First-principles data

LiMgBe2H7 in C2 by DFT (r2SCAN) => calculated band-gap energy 5.04 eV
Cs2CaBr4 in I4/mmm by HSEsol => calculated band-gap energy 5.49 eV
CaBe2AsP in Pnma by hybrid DFT (HSE06) => calculated band-gap energy 1.03 eV
BaInO2F in Pmma by hybrid DFT (HSE06) => calculated band-gap energy 3.80 eV